crystal, case, method, isotropic ¹⁴N hyperfine coupling a [MHz], axial ¹⁴N hyperfine coupling b (A∥ = a + 2b) [MHz], quadrupole coupling eQVzz/h of ¹⁴N [MHz], net spin on the atom (in its Voronoi cell) [electrons]
beta-silicon nitride, "vacancy on the Si sublattice (V(Si)), charge -1, spin 1/2, about C1 symmetry, nucleus: N with 2 Si at 1.69 Å, with the most spin", DD-PBE0 on HSE06 geometries, 32.7, 37.0, 5.45, 0.798